Simulation summary

BaPtSi3 [No. 107], (100) facet, t_film = 6.6 Å; r²SCAN (remark: doubtful); DOS within ~0.2 eV of EF: 0.458 states/eV per atom
Nb3WC4 [No. 221]; GGA-PBEsol; ρ: 9.822 g/cm^3; mean nearest-neighbour distance: 2.210 angstrom; lattice parameter a: 4.420 angstrom; avg. distance from Nb to its 6 NNs: 2.210 angstrom; avg. distance from W to its 6 NNs: 2.210 angstrom
SiO2 [P6322]; PBE0@PBE; calculated largest energy gap near the Fermi level: 8.056 eV; calculated electronic gap between occupied and empty levels: 8.056 eV; vs measured: SiO2 (quartz, P3121): band gap = 9.0 eV (approximate)
LiPd4AgAl2 [No. 166]; GGA-PBE (remark: doubtful); DOS within ~0.4 eV of EF: 0.373 states/eV per atom
ordered Al0.5In0.5N [No. 160], (11-20) facet, t_film = 6.6 Å; GGA-PBE; E_vac − E_VBM: 5.28 eV
IGZO [No. 160], Al dopant on a Zn site (AlZn), 1/4 substitution; MACE-MPA-0 (machine-learned potential); substitutional energy: -3.31 eV
4H-germanium, neutral lattice vacancy (VGe) (site 1 of 2), relative to the pure elements, supercell of 32 atoms; SevenNet-l3i5 (machine-learned potential); ΔEf: 1.51 eV
anti-K2NiF4-type Ca4P2O, (100) facet, t_film = 9.0 Å; GGA-PBE; surface energy γ: 0.78 J/m^2